DFT results

formula; system; method; remark; shortest bond from adsorbate Si to surface Nb [Å]; shortest bond from adsorbate Si to surface Si [Å]; shortest bond from adsorbate H to surface Nb [Å]; longest Si-H bond length within the adsorbate [Å]; Si-Cl bond length within the adsorbate [Å]
SiH₂Cl adsorbed on a silicon-terminated NbSi₂(10-12) slab precovered with 6.5 bromine atoms per nm²; 1.53 nm² surface supercell; rev-vdW-DF2; the surface itself rearranges; 2.69; 2.80; 1.87; 1.69; 2.12